DFT results

r2SCAN meta-GGA predicts that rhombohedral Sc2C3N6 in R-3c has a theoretical electronic band gap of 3.68 eV.
vdW-DF3-opt2 gives tetragonal TiNbWAl in P4mm (external pressure of 7.5 GPa) a theoretical electronic band gap of 0.00 eV.
r2SCAN meta-GGA gives orthorhombic Cd3Mg2STe4 in Imm2 a theoretical electronic band gap of 1.64 eV.
HSE06 hybrid DFT gives hexagonal Mg2CoSn in P6_3/mmc (uniaxial ε_[11-20] = +2%, ε⊥ = 0) a theoretical electronic band gap of 0.00 eV.
HSE06 hybrid DFT predicts that rhombohedral YIn3GaN5 in R3m has a theoretical electronic band gap of 1.20 eV.
HSE06 hybrid DFT gives cubic TaAgCo4 in F-43m a theoretical electronic band gap of 0.00 eV.
DFT (PBEsol) gives Cd4S3Se in Cm a theoretical electronic band gap of 0.79 eV.
evGW0@PBEsol predicts that B4 magnesium selenide (biaxially strained by -1% in the (0001) plane) has a theoretical electronic band gap of 4.44 eV. In the lab, unstrained MgSe (zincblende, F-43m) shows a band gap of 4.0 eV.
PBEsol+DMFT predicts that Sr3V2O6 in I4/mmm has a theoretical electronic band gap of 0.00 eV.
HSE06 hybrid DFT gives trigonal TiV3C2 in P3m1 a theoretical electronic band gap of 0.00 eV.
HSE06 hybrid DFT gives orthorhombic Lu2Mn3NiSn4 in C222 (lattice fixed to that of Lu2Mn3NiGe4) a theoretical electronic band gap of 0.00 eV.
DD-r2SCANH gives geikielite (MgTiO3) in R-3 a theoretical electronic band gap of 6.25 eV. In the lab, it shows a band gap of 3.7 eV (298 K).